Simulation summary

HfZrSi2O8 (I-4m2), neutral point defect V_{Si} (site 2 of 2), 36 atoms per supercell by HSEsol → theoretical max. energy gap near EF 3.633 eV, theoretical energy of the lowest unoccupied state relative to the highest occupied state 0.052 eV, net spin magnetization integrated over the cell 4 μ_B, maximum site-projected spin moment 0.792 μ_B